Computed values

[r2SCAN meta-GGA] CaCo2O4 in Pnma: ΔEf = -1.91 eV atom⁻¹
[r2SCAN meta-GGA] Sc0.5Dy0.5AlO3 in Pnma, random alloy: ΔEf = -3.60 eV atom⁻¹
[r2SCAN meta-GGA] (Cr0.25Nb0.75)2B3 in Cmcm, randomly substituted solid solution: ΔEf = -0.67 eV atom⁻¹
[r2SCAN meta-GGA] NbTiAlC in P63/mmc, randomly substituted solid solution: ΔEf = -0.71 eV atom⁻¹
[r2SCAN+rVV10] Tl2PbNb2O7 in C2/m: ΔEf = -2.18 eV atom⁻¹
[r2SCAN meta-GGA] Sn0.929Zr0.071O2 in P42/mnm, randomly substituted solid solution: ΔEf = -1.99 eV atom⁻¹
[r2SCAN+rVV10] InAs0.489Sb0.511 in F-43m, random alloy: ΔEf = -0.26 eV atom⁻¹
[r2SCAN meta-GGA] pyrite-type SiP2 in Pa-3: ΔEf = -0.14 eV atom⁻¹
[r2SCAN meta-GGA] KSrF3 in Pmmn: ΔEf = -3.65 eV atom⁻¹
[r2SCAN meta-GGA] Y5Ge0.75Si2.25 in P63/mcm, randomly substituted solid solution: ΔEf = -0.82 eV atom⁻¹
[r2SCAN+rVV10] Hf0.481Ti0.519Se2 in P-3m1, randomly substituted solid solution: ΔEf = -1.41 eV atom⁻¹
[r2SCAN meta-GGA] W0.5Cr0.5B in I41/amd, randomly substituted solid solution: ΔEf = -0.38 eV atom⁻¹
[r2SCAN meta-GGA] CuB2S4O16 in P-1: ΔEf = -1.52 eV atom⁻¹
[r2SCAN+rVV10] Ba3Hf2S7 in Cmmm: ΔEf = -2.15 eV atom⁻¹
[r2SCAN meta-GGA] TaCrP in Pnma: ΔEf = -0.69 eV atom⁻¹
[r2SCAN meta-GGA] CaCu2P2 in I4/mmm: ΔEf = -0.65 eV atom⁻¹